Calculated properties

| Formula | Symmetry | Method | Result |
|---|---|---|---|
| Na₂BaCoV₂O₈ | P-3, no. 147 | r2SCAN+U | hole mass (in the ab plane) 3.4 m_e; hole mass (along c) 5.1 m_e |
| SrZnAs₂O₇ | P2₁/c, no. 14 | DFT-r2SCAN | hole mass (at 3° from [10−1]) 11 m_e; hole mass (along b) 12 m_e; hole mass (at 21° from the normal to the bc plane) 25 m_e |
| Tl4Mg3Cl10 | I4/mmm | r2SCAN+rVV10 | hole mass (in the ab plane) 1.6 m_e; hole mass (along c) 9.1 m_e |
| Li₆Pu₂O₇ | P-1, no. 2 | DFT-r2SCAN | hole mass (at 2° from b) 3.0 m_e |